Simulation summary

crystal  space group  system  method  remark  result
Ba<sub>3</sub>Zr<sub>2</sub>S<sub>6</sub>  R-3c, #167  -  r2SCAN+rVV10  -  interband ε<sub>2</sub> at 3 eV 1.7; interband ε<sub>2</sub> at 5 eV 5.3
WMo2Te2Se4  P3m1  -  r2SCAN+rVV10  -  effective mass of conduction electrons within the a–b plane 0.50 m0
Rb<sub>3</sub>KCdCl<sub>6</sub>  R-3c, #167  -  r2SCAN+rVV10  -  shortest Cd–Cl bond length 2.65 angstrom; shortest K–Cl bond length 3.07 angstrom; shortest Rb–Cl bond length 3.30 angstrom
K<sub>3</sub>CeHo<sub>2</sub>S<sub>6</sub>  C2/m, #12  -  r2SCAN+rVV10  -  conduction-band density-of-states effective mass 1.1 m0; effective density of states at the conduction band edge at 300 K 2.8e+19 cm⁻³; separation between the lowest conduction band and the next one of the same spin 0.16 eV; E<sub>CBM</sub>(opposite spin) − E<sub>CBM</sub> 0.07 eV; m*<sub>DOS</sub>,h 21 m0; VB effective density of states at 300 K 2.4e+21 cm⁻³
KSbPo<sub>2</sub>  C2/c, #15  -  HSE06  -  theoretical smallest direct band-gap energy E<sub>g</sub>,dir 0.98 eV; theoretical E<sub>g</sub> (with SOC) 0.50 eV; theoretical minimum direct band gap with spin-orbit coupling 0.64 eV
AgGeTe<sub>2</sub>  Pmn2<sub>1</sub>, #31  -  r2SCAN+rVV10  -  average Ag Bader charge 0.15 e; average Ge Bader charge 0.37 e; average Te Bader charge -0.26 e
La<sub>2</sub>AgSi  P2<sub>1</sub>/m, #11  -  r2SCAN  -  shortest Ag–Si bond length 2.79 angstrom; shortest La–Ag bond length 3.19 angstrom; shortest La–Si bond length 3.19 angstrom
La<sub>2</sub>Cu<sub>3</sub>Al<sub>5</sub>  Ibam, #72  -  r2SCAN  -  interband ε<sub>2</sub> at 3 eV 13; interband ε<sub>2</sub> at 5 eV 9.2
La<sub>6</sub>FeRh<sub>2</sub>  P2<sub>1</sub>/c, #14  57Fe Mössbauer effect  r2SCAN  -  Fe Mössbauer isomer shift with respect to α-iron -0.67 mm/s; iron quadrupole splitting Δ -0.63 mm/s; V<sub>zz</sub> at the Fe nucleus -3.67 ×10²¹ V/m²; asymmetry parameter of the electric field gradient at Fe 0.41
C<sub>22</sub>H<sub>28</sub>Ag<sub>2</sub>N<sub>4</sub>O<sub>10</sub>S<sub>2</sub>  P-1, #2  -  r2SCAN+rVV10  -  average Ag Bader charge 0.62 e; average C Bader charge 0.17 e; average O Bader charge -1.36 e; average N Bader charge -1.30 e; average H Bader charge 0.25 e; average S Bader charge 3.38 e
Rb2CaThTe4  P2/m  -  r2SCAN+rVV10  -  mean atomic volume 38.8 Å^3/atom
K<sub>3</sub>Mg<sub>2</sub>CdF<sub>9</sub>  P-3m1, #164  -  r2SCAN  -  effective mass of electrons 0.64 m0
Na<sub>4</sub>GeSe<sub>4</sub>·14H<sub>2</sub>O  C2, #5  -  r2SCAN+rVV10  -  bulk/shear modulus ratio 2.59; compressional wave velocity 3.88 km s⁻¹; v<sub>t</sub> 1.96 km s⁻¹; Debye sound velocity v<sub>D</sub> 2.20 km s⁻¹; Debye temperature 300 K; amorphous limit of the lattice thermal conductivity 0.91 W/(m K)
Ni2Au2In  Imma  -  r2SCAN  -  Ni 3d orbital occupancy per atom 9.0; centre of gravity of the occupied Ni 3d states with respect to the Fermi energy -1.33 eV; Au 5d orbital occupancy per atom 9.7; centre of gravity of the occupied Au 5d states with respect to the Fermi energy -4.72 eV; In 5s orbital occupancy per atom 1.3; centre of gravity of the occupied In 5s states with respect to the Fermi energy -6.43 eV
Pd<sub>4</sub>Au<sub>3</sub>Ge  I4/mmm, #139  -  r2SCAN  -  11 component of the elastic stiffness tensor in Voigt notation 196 GPa; 12 component of the elastic stiffness tensor in Voigt notation 130 GPa; 13 component of the elastic stiffness tensor in Voigt notation 162 GPa; 33 component of the elastic stiffness tensor in Voigt notation 180 GPa; 44 component of the elastic stiffness tensor in Voigt notation 51.7 GPa; 66 component of the elastic stiffness tensor in Voigt notation 18.0 GPa
Ag2ReCl6  R-3  -  r2SCAN+rVV10  -  G 8.4 GPa; modulus of elasticity 22.9 GPa; Poisson's ratio ν 0.37; ρ<sub>calc</sub> 5.04 g/cm^3; bulk modulus of elasticity 28.1 GPa; universal anisotropy index A^U 0.48
La2Pt4InSn  P-3m1  -  r2SCAN  -  La 5d orbital occupancy per atom 2.1; centre of gravity of the occupied La 5d states with respect to the Fermi energy -2.91 eV; La 4f orbital occupancy per atom 0.2; centre of gravity of the occupied La 4f states with respect to the Fermi energy -2.38 eV; Pt 5d orbital occupancy per atom 9.0; centre of gravity of the occupied Pt 5d states with respect to the Fermi energy -3.22 eV
Sc<sub>2</sub>AgAl  P4/mmm, #123  -  r2SCAN  -  V<sub>zz</sub> at the Sc nucleus -0.17 ×10²¹ V/m²; asymmetry parameter of the electric field gradient at Sc 0.00; size of the Sc NMR quadrupolar coupling C<sub>Q</sub> 0.898 MHz; highest pure quadrupole resonance frequency of scandium 0.192 MHz; V<sub>zz</sub> at the Ag nucleus 1.05 ×10²¹ V/m²; asymmetry parameter of the electric field gradient at Ag 0.00
La6AlSn  P4/mmm  -  r2SCAN  metallic, and in good metals electrons carry most of the heat  bulk/shear modulus ratio 1.72; compressional wave velocity 3.36 km s⁻¹; v<sub>t</sub> 1.92 km s⁻¹; Debye sound velocity v<sub>D</sub> 2.14 km s⁻¹; Debye temperature 201 K; amorphous limit of the lattice thermal conductivity 0.40 W/(m K)
Cd<sub>2</sub>PbSb<sub>2</sub>  P-3m1, #164  -  r2SCAN+rVV10  -  conduction-band density-of-states effective mass 0.42 m0; effective density of states at the conduction band edge at 300 K 6.8e+18 cm⁻³; energy separation to the next conduction band 1.04 eV; hole eff. mass 0.25 m0; m*<sub>DOS</sub>,h 2.1 m0; VB effective density of states at 300 K 7.9e+19 cm⁻³
SrIr2Si2  Fddd  -  r2SCAN  -  44 component of the elastic stiffness tensor in Voigt notation 57.6 GPa; 55 component of the elastic stiffness tensor in Voigt notation 77.7 GPa; 66 component of the elastic stiffness tensor in Voigt notation 51.4 GPa
Ba<sub>3</sub>Sr<sub>3</sub>Sb<sub>2</sub>As<sub>4</sub>  P-62m, #189  -  r2SCAN+rVV10  -  V<sub>zz</sub> at the Ba nucleus -5.31 ×10²¹ V/m²; asymmetry parameter of the electric field gradient at Ba 0.53; size of the Ba NMR quadrupolar coupling C<sub>Q</sub> 30.3 MHz; highest pure quadrupole resonance frequency of barium 15.8 MHz; V<sub>zz</sub> at the Sr nucleus 1.55 ×10²¹ V/m²; asymmetry parameter of the electric field gradient at Sr 0.45
LuCu4Al  Cmmm  -  r2SCAN  -  Fermi-level density of states 0.45 per eV per atom
V<sub>4</sub>MnFe  C2/m, #12  -  r2SCAN  -  G 82.0 GPa; modulus of elasticity 194 GPa; Poisson's ratio ν 0.19; ρ<sub>calc</sub> 6.80 g/cm^3; bulk modulus of elasticity 102 GPa; universal anisotropy index A^U 0.18